r²SCAN predicts that vanadium impurity atoms dissolved in RhAl (Pm-3m) (chemical potentials bounded by the elemental phases or spontaneous vacancy formation, competing compounds not considered) (remark: this method missed its lab check; this route is in doubt) has an activation energy for Rh-vacancy-mediated diffusion at equilibrium under Rh-rich conditions, referenced to the most stable site of 7.40 eV and an Al-rich equilibrium activation enthalpy of diffusion via V_Rh, with its most stable site as the zero of energy of 3.55 eV.